Simulation summary

Formula & Symmetry & System & Functional & Remark & Result \\
\hline
TaTiW4 & C2/m & -1.6% uniaxial strain along [010] & DFT-PBEsol & - & density of states within about 0.2 eV of the Fermi level 0.638 states/eV per atom; energy relative to the unstrained cell 4.591 meV/atom; uniaxial stress, positive in tension -5.748 GPa \\
Ni2CuAl & P4/mmm & - & DFT (r2SCAN) & - & volume 11 Å³/atom \\
Ca2Ni4AgAs3 & P-4m2 & - & DFT-PBEsol & - & bulk modulus 114 GPa \\
Fe5PtNi2 & I4/mmm & - & AM05 & doubtful: it includes the strain energy of another functional's geometry & energy of formation 0.0 eV/atom \\
VTaCTe2 & P3m1 & - & mBEEF & - & density of states within about 0.2 eV of the Fermi level 0.342 states/eV per atom \\
BaSrCa2P2O & I4mm & - & PBEsol+D3 & - & energy of formation -1.9 eV/atom \\
C10H2Br2O2S2 & C2/c & - & vdW-DF3-opt2 & - & mean electron mass 3.84 m_e \\
Ga5PAs2Sb2 & I-4m2 & - & DFT-PBEsol & - & shear modulus (Hill average) 37.78 GPa; Young's modulus (Hill average) 94.42 GPa; elastic constant C11 119.9 GPa; elastic constant C12 23.84 GPa; elastic constant C13 44.78 GPa; elastic constant C33 98.63 GPa \\
MnNiZn6 & I4/mmm & - & r2SCAN+rVV10 & - & density of states within about 0.4 eV of the Fermi level 0.336 states/eV per atom; largest spin moment on one atom 3.378 μB \\
Cr4Zn2CAs & P-3m1 & - & PBEsol+SOC & - & net moment 0.1 μB/atom \\
ScPt2Ni & I4/mmm & - & hybrid DFT (HSE06) & doubtful & elastic constant C44 88.82 GPa; Poisson's ratio (Hill average) 0.295; longitudinal speed of sound in a polycrystal 4.654 km/s; transverse speed of sound in a polycrystal 2.508 km/s; elastic Debye temperature 336.4 K \\
H4MnO2F2 & C2/m & - & MS-PBEl & - & onset of strong absorption (10 per μm) 6.926 eV; reflectance at 589 nm 4.265 %; refractive index at 589 nm 1.521; extinction coefficient at 589 nm 0.000; refractive index at 193 nm 1.712; extinction coefficient at 193 nm 0.078 \\
MoCoCu2 & P4/mmm & - & DFT-PBEsol & - & density 9.608 g/cm³; mean distance to the nearest neighbour 2.433 Å; lattice constant a 3.441 Å; lattice constant c 4.116 Å; mean distance from the Cu site to its 12 nearest neighbours 2.599 Å \\
Sc5Ge3 & P63/mcm & -1.5% biaxial strain in the (0001) plane & DFT (r2SCAN) & - & energy relative to the unstrained cell 7.178 meV/atom; mean in-plane stress, positive in tension -3.926 GPa \\
W3SSe5 & Cm & - & GFN1-xTB (tight binding) & doubtful: it relaxed to a cell whose proportions differ from the given one's by over 8% & volume 18 Å³/atom \\
C8H6N2O2Te4 & P-1 & - & rVV10 & - & energy of formation 0.0 eV/atom \\